With r²SCAN, we obtain for Be3PtIr3Os2 [I4mm, #107] a ΔHf of -0.41 eV atom⁻¹.
Calculations on Y2MgZn2 [Cmmm] with PBE yield a ΔHf of -0.29 eV atom⁻¹.
Calculations on CuZr3Te6 [P21/m] with r²SCAN yield a ΔHf of -0.92 eV atom⁻¹.
Calculations on V2BaTl4O8 [I4_1/a, #88] with r2SCAN+rVV10 yield a ΔHf of -2.09 eV atom⁻¹.
With r²SCAN, we obtain for PtPS [P21/c] a ΔHf of -0.60 eV atom⁻¹.
Calculations on ThCePbO6 [Imm2, #44] with r2SCAN+rVV10 yield a ΔHf of -2.90 eV atom⁻¹.
Calculations on Na2Sb4O7 [C2/c, #15] with r²SCAN yield a ΔHf of -1.57 eV atom⁻¹.
With r²SCAN, we obtain for TiHfPb2O6 [P4mm, #99] a ΔHf of -2.65 eV atom⁻¹.
Calculations on Cu8Sr3BaO16 [Pmmm, #47] with r²SCAN yield a ΔHf of -1.45 eV atom⁻¹.
With r2SCAN+rVV10, we obtain for BiB3S6 [Cc, #9] a ΔHf of -0.42 eV atom⁻¹.
Calculations on CsCaI3 (cesium calcium iodide) [I4/mcm, #140] with r2SCAN+rVV10 yield a ΔHf of -1.84 eV atom⁻¹.
With r2SCAN+rVV10, we obtain for PdCsCl3 [Ibam, #72] a ΔHf of -1.39 eV atom⁻¹.
Calculations on Sn4RaCs [F-43m, #216] with r²SCAN yield a ΔHf of -0.32 eV atom⁻¹.
With r2SCAN+rVV10, we obtain for PbSr2Se2S [Imm2, #44] a ΔHf of -1.83 eV atom⁻¹.
With vdW-DF3-opt2, we obtain for WLiN2H2 [P3m1, #156] a ΔHf of -0.60 eV atom⁻¹.
Calculations on MgGa2Ge2O8 [P21] with r²SCAN yield a ΔHf of -2.06 eV atom⁻¹.
Calculations on Sn3YSb4 [Pm-3m, #221] with PBEsol yield a ΔHf of -0.23 eV atom⁻¹.
Calculations on LaOBr (lanthanum oxybromide) [P4/nmm, #129] with r2SCAN+D4 yield a ΔHf of -3.33 eV atom⁻¹.
Calculations on Cs2RbLuF6 [Fm-3m] with r2SCAN+rVV10 yield a ΔHf of -3.60 eV atom⁻¹.
With r²SCAN, we obtain for PbSc3N [Pm-3m, #221] a ΔHf of -1.19 eV atom⁻¹.
With r²SCAN, we obtain for CuAgTl2S2 [Pccm, #49] a ΔHf of -0.29 eV atom⁻¹.
With HSE06, we obtain for ZnLuKSe3 [Cmcm, #63] a ΔHf of -1.55 eV atom⁻¹.
Calculations on BiTeO3F [P2_1, #4] with r2SCAN+D4 yield a ΔHf of -1.55 eV atom⁻¹.
Calculations on β′-ZnAg [Pm-3m, #221] with r²SCAN yield a ΔHf of -0.03 eV atom⁻¹. Experimentally, it has a formation enthalpy of -6.27 kJ/mol (β-brass (B2), 298 K).
Calculations on InYS2 [R-3m, #166] with r²SCAN yield a ΔHf of -1.62 eV atom⁻¹.
Calculations on ThPd2Ge2 [I4/mmm] with r²SCAN yield a ΔHf of -0.84 eV atom⁻¹.
Calculations on beta-antimony tetroxide with HSE06 yield a ΔHf of -1.34 eV atom⁻¹. Experiment gives Sb2O4 (phase not stated) a formation enthalpy of -907.5 kJ/mol (298 K).
With r²SCAN, we obtain for GaYSeO6 [P312, #149] a ΔHf of -1.99 eV atom⁻¹.
With r2SCAN+rVV10, we obtain for AlTcTh [Imma, #74] a ΔHf of -0.38 eV atom⁻¹.
Calculations on HfPtPdS6 [P3m1, #156] with optB86b-vdW yield a ΔHf of -0.76 eV atom⁻¹.
Calculations on KBiO2 [C2/c] with rev-vdW-DF2 yield a ΔHf of -1.50 eV atom⁻¹.
Calculations on Sr2CoTaO6 [Fm-3m] with r²SCAN yield a ΔHf of -2.83 eV atom⁻¹.